Calculated properties

When SnGeSi in Cm, monoclinic is calculated with DFT-PBEsol (remark: doubtful: it includes the strain energy of another functional's geometry), the formation energy is 0.08 eV atom⁻¹.
We ran DFT (r2SCAN) on SrZn2Ge2 in I4/mmm, tetragonal and found that its formation energy is -0.42 eV atom⁻¹.
When HfSi3O8 in Immm, orthorhombic is calculated with DFT (LDA) (remark: doubtful: it includes the strain energy of another functional's geometry), the formation energy is -3.18 eV atom⁻¹.
When Sc2Ge2S5 in P-3m1 is calculated with DFT (LDA), the formation energy is -1.27 eV atom⁻¹.
We ran PBE+U on K2VF7 in Pmmn and found that its formation energy is -2.98 eV atom⁻¹.
When InGaSe2 in R3m, rhombohedral is calculated with rVV10, the formation energy is -0.50 eV atom⁻¹.
When PtNiSi2 in Pmn2_1, orthorhombic is calculated with DFT-PBE, the formation energy is -0.58 eV atom⁻¹.
We ran DFT-PBEsol on Hf3Si3N8 in Imm2 (remark: doubtful: it includes the strain energy of another functional's geometry) and found that its formation energy is -1.23 eV atom⁻¹.